First-principles data

r2SCAN-L predicts that InAl5As3Bi3 in P3m1 has an atomic volume of 28.3 Å³/atom.